DFT results

bare TiN(100) following chlorine adsorption, 1.4 × 10¹⁴ cm⁻² Cl added, 0.71 nm² supercell by r2SCAN+rVV10 => q_Ti from Bader analysis before modification, averaged over surface Ti that will bond to 1 added Cl 1.84 e, mean Bader charge of surface Ti bonded to 1 added Cl, after modification 1.96 e, initial mean bond distance to back-bonded N neighbours, intact bonds, for surface Ti that takes up 1 added Cl 2.092 Å, mean d(Ti–N) of intact back bonds, post-modification, surface Ti with 1 added Cl 2.145 Å
H-adsorbed monolayer MoS$_2$ at a coverage of 5.7 H nm⁻², 1.40 nm² supercell by r2SCAN+rVV10 (remark: this coverage is unstable against its neighbours, or a lower structure was missed) => q_S from Bader analysis before modification, averaged over surface S that will bond to 1 added H -0.66 e, mean Bader charge of surface S bonded to 1 added H, after modification -0.38 e, initial mean bond distance to back-bonded Mo neighbours, intact bonds, for surface S that takes up 1 added H 2.403 Å, mean d(S–Mo) of intact back bonds, post-modification, surface S with 1 added H 2.616 Å
F-containing a-Al$_2$O$_3$ after O → 2 F exchange at 5.4 O/nm² (rearranged structure), 1.11 nm² supercell by r2SCAN+rVV10 (remark: a rebuilt layer, which a real surface needn't reach; one patch of a glass that a learned potential made) => q_Al from Bader analysis before modification, averaged over surface Al that will bond to 1 added F 2.59 e, mean Bader charge of surface Al bonded to 1 added F, after modification 2.60 e, pre-modification mean length of intact back-bonds to F and O at surface Al sites that receive 1 added F 1.790 Å, bond distance averaged over the intact back bonds from surface Al carrying 1 added F to its F and O neighbors, after modification 1.810 Å
Br adsorbed on clean Cu(110), coverage 5.6 nm⁻², 0.72 nm² supercell by r2SCAN+rVV10 => q_Cu from Bader analysis before modification, averaged over surface Cu that will bond to 1 added Br 0.00 e, mean Bader charge of surface Cu bonded to 1 added Br, after modification 0.19 e, starting mean length of the surviving Cu–Cu back bonds at surface Cu to which 1 added Br will be bonded 2.474 Å, mean bond distance from surface Cu carrying 1 added Br to its back-bonded Cu neighbors, intact bonds, after modification 2.503 Å
aminated monoclinic HfO$_2$(001) (3.8 bridging NH$_2$/nm², 3.8 bridging OH/nm²) after adsorption of 3.8 HF/nm², 1.05 nm² supercell by r2SCAN+rVV10 (remark: a rebuilt layer, which a real surface needn't reach; the starting surface has a lower form) => q_N from Bader analysis before modification, averaged over surface N that will bond to 1 added H -1.33 e, mean Bader charge of surface N bonded to 1 added H, after modification -1.15 e, initial mean bond distance to back-bonded Hf neighbours, intact bonds, for surface N that takes up 1 added H 2.200 Å, mean d(N–Hf) of intact back bonds, post-modification, surface N with 1 added H 2.372 Å
rearranged variant of OH/a-InGaZnO$_4$ after 3.4 F-for-OH substitutions per nm², 1.16 nm² supercell by r2SCAN+rVV10 (remark: one patch of a glass that a learned potential made) => q_Zn from Bader analysis before modification, averaged over surface Zn that will bond to 1 added F 1.33 e, mean Bader charge of surface Zn bonded to 1 added F, after modification 1.37 e, initial mean bond distance to back-bonded O neighbours, intact bonds, for surface Zn that takes up 1 added F 1.979 Å, mean d(Zn–O) of intact back bonds, post-modification, surface Zn with 1 added F 1.969 Å
Br adsorbed on clean Ru(0001), coverage 4.0 nm⁻², 0.76 nm² supercell by r2SCAN+rVV10 => q_Ru from Bader analysis before modification, averaged over surface Ru that will bond to 1 added Br -0.06 e, mean Bader charge of surface Ru bonded to 1 added Br, after modification 0.07 e, starting mean length of the surviving Ru–Ru back bonds at surface Ru to which 1 added Br will be bonded 2.656 Å, mean bond distance from surface Ru carrying 1 added Br to its back-bonded Ru neighbors, intact bonds, after modification 2.660 Å
initially bare bixbyite In2O3(111), after adsorbing 10.1 HF per nm², 1.78 nm² cell by r2SCAN+rVV10 (remark: a rebuilt layer, which a real surface needn't reach) => ⟨q$_{Bader}$⟩ before modification, lifted surface O bonded to 2 added H -1.26 e, mean Bader charge on the modified surface, lifted O bonded to 2 added H -1.24 e, mean d(O–In) of intact back bonds before modification (lifted surface O bearing 2 added H) 2.135 Å, average post-modification O–In bond distance over the unbroken backbonds of lifted surface O coordinated to 2 added H 2.183 Å